DFT results

r2SCAN+rVV10 gives Li2PbTe4Th (#10) a formation energy from the elements of -1.07 eV atom⁻¹.
r²SCAN predicts that AlTc2Zr3 (#123) has an ε_2^inter(3 eV) of 27 and an ε_2^inter(5 eV) of 12.
r²SCAN predicts that CuGaRhSc (#216) has a number of electrons in occupied 4s states per Ga atom of 1.2, a mean energy of the filled gallium 4s states measured from the Fermi level of -7.20 eV, a number of electrons in occupied 4p states per Ga atom of 2.6 and a mean energy of the filled gallium 4p states measured from the Fermi level of -3.26 eV.
r²SCAN gives Zr2PTe (R3m) a shear modulus of 62.0 GPa, an E of 156 GPa, a Poisson's ratio σ of 0.26, a ρ of 6.57 g/cm3, a bulk modulus of elasticity of 107 GPa and an elastic anisotropy (universal index) of 0.42.